Computed values

When SrScSb (I4/mmm) is calculated with DFT (r2SCAN), the unit-cell parameter a is 4.653 Å, the lattice parameter c is 16.82 Å, the calculated density is 4.638 g/cm³ and the ⟨dNN⟩ is 3.194 Å.
We ran DFT (LDA) on ZnTiSc₂ (P4/mmm, No. 123) and found that its calculated E_gap is 0.00 eV.
We ran DFT-PBEsol on Mo3Rh2Co (P-6m2) and found that its electronic density of states near the Fermi level (within about 0.2 eV) is 0.953 states/eV per atom, its spin polarization near the Fermi level is -9.36 % and its largest local magnetic moment (spin contribution) is 0.444 Bohr magnetons.
When GeSi5 (P2/m) is calculated with DFT (r2SCAN), the average volume per atom is 20.5 Å3/atom.
When bismuth orthoniobate (C2/c, No. 15) (ε_biax = +2% in the (001) plane, all other strains zero) is calculated with DFT (r2SCAN), the strain energy is 8.526 meV per atom and the mean in-plane stress σ∥ (positive = tensile) is 4.828 GPa.
We ran GFN1-xTB (tight binding) on Al4NAs3 (Amm2) (+1.5% biaxial strain in the (001) plane, other dimensions held) (remark: doubtful: it relaxed to a cell whose proportions differ from the given one's by over 8%) and found that its strain energy is 3.856 meV per atom and its mean in-plane stress σ∥ (positive = tensile) is 2.138 GPa.
When InAuTe₄ (C2/m, No. 12) (under biaxial strain of -3% in the (001) plane) is calculated with DFT-PBEsol, the calculated E_gap is 0.00 eV.
When Sn₂Al₄TeS (I4̄, No. 82) is calculated with DFT-PBEsol, the elastic stiffness constant C33 is 72.79 GPa, the elastic stiffness constant C44 is 30.79 GPa, the Poisson's ratio (Hill) is 0.292, the speed of sound (longitudinal, polycrystalline) is 4.622 km s⁻¹, the polycrystalline transverse sound velocity is 2.505 km s⁻¹ and the Debye temperature derived from elastic moduli is 276.9 K.
When Rb5K3S4 (Pm) is calculated with optB88-vdW, the conduction-band effective mass is 0.30 mₑ.
We ran DFT (r2SCAN) on NaKTeBr₂Cl₄ (C2, No. 5) and found that its direction-averaged optical dielectric constant is 3.059 and its isotropically averaged refractive index n(λ → ∞) is 1.749.
We ran rev-vdW-DF2 on AlSBr (C2/m) (remark: without LO-TO splitting) and found that its maximum zone-center phonon frequency (no LO-TO splitting) is 487 1/cm.
We ran r2SCAN+D4 on BeSrSbH (P3m1, No. 156) (remark: without LO-TO splitting) and found that its maximum zone-center phonon frequency (no LO-TO splitting) is 1510 1/cm.
We ran DFT-PBEsol on In₇N₃Sb₄ (R3, No. 146) (external pressure of 6 GPa) (remark: without LO-TO splitting) and found that its maximum zone-center phonon frequency (no LO-TO splitting) is 546 1/cm.
We ran DFT (r2SCAN) on NaRbTeCl₆ (P312, No. 149) (-3.6% strain applied along the [11̄00] axis) and found that its strain energy is 1.264 meV per atom and its axial stress under uniaxial loading (tensile positive) is -0.334 GPa.
When Mg₅Cd₂Se₇ (R3m, No. 160) is calculated with MACE-MPA-0+D3(BJ) (machine-learned potential), the average volume per atom is 26.9 Å3/atom.
When NiCo₂Ru₂ (P2/m, No. 10) (under biaxial strain of -3% in the (001) plane) is calculated with DFT (r2SCAN), the maximum distance from Co to its first-shell neighbors is 2.642 Å and the lattice strain perpendicular to the (001) planes is 1.849 %.
When Sb₂SO₆ (C2/c, No. 15) (under biaxial strain of -1.5% in the (010) plane) is calculated with DFT (r2SCAN), the average volume per atom is 14.1 Å3/atom.
We ran hybrid DFT (HSE06) on Ni₂LuCaAs₂ (P3̄m1, No. 164) (remark: doubtful: it includes the strain energy of another functional's geometry) and found that its E_f is -1.04 eV atom⁻¹.
When Mn₃AsTe₄ (I4̄2m, No. 121) is calculated with PBEsol+DMFT (remark: not the ground state), the calculated E_gap is 0.00 eV.
When ZrTaRh2 (P4/mmm) is calculated with HISS, the wavenumber of the lowest-lying optical phonon at the Brillouin zone centre (negative if imaginary) is 98.83 1/cm.
We ran SevenNet-l3i5 (machine-learned potential) on Ta₂Ba₂O₇ (Imma, No. 74) and found that its wavenumber of the lowest-lying optical phonon at the Brillouin zone centre (negative if imaginary) is -60.17 1/cm.
We ran PET-MAD-S 1.6 (machine-learned potential) on BiLi₃Se₃S (Cm, No. 8) and found that its average volume per atom is 25.0 Å3/atom.
When Cd₃S₂Te (Imm2, No. 44) is calculated with DFT (LDA), the average volume per atom is 27.1 Å3/atom.
We ran TM on dibismuth tetroxide (C2/c, No. 15) (+1% strain applied along the [001] axis) and found that its calculated direct band gap is 1.416 eV. As measured, unstrained BiO2 (monoclinic, C2/c) has an optical gap of 2.0 eV (powder, UV-Vis diffuse reflectance).